Calculated properties

| formula | system | theory | remark | result |
|---|---|---|---|---|
| amorphous SiO2 surface with a free OH density of 1.4 nm⁻² | one impact of a neutral 5 eV F atom, incident along the normal, aimed at a point 0.1 Å from the highest Si atom, on a line that passes 1.28 Å from O at the top and 1.96 Å from H 0.1 Å above the top, slab at 0 K, depths below the host's highest atom, negative above it | r²SCAN molecular dynamics | the total energy wasn't well conserved; one trajectory, not a mean; a learned potential made the glass | gain in potential energy (at 85 fs) 2.14 eV; gain in potential energy (at 125.5 fs) 1.77 eV; gain in potential energy (at 184.7 fs) 1.44 eV; gain in potential energy (at 263.8 fs) 0.73 eV; gain in potential energy (at 304.3 fs) 0.93 eV; gain in potential energy (at 385.3 fs) 0.44 eV |
| pristine molybdenum (110) substrate | N atom (bonded to 2 C and Ta, and to Mo of the surface; one of 2 alike) of intact adsorbed Ta(NtBu)(NEt2)3, coverage 0.65 per nm² | PBEsol ΔSCF on r²SCAN+rVV10 geometries | its lab check passed, but had no case like this | core-level N 1s binding energy (from the Fermi level, calibrated to one measured line) 398.41 eV |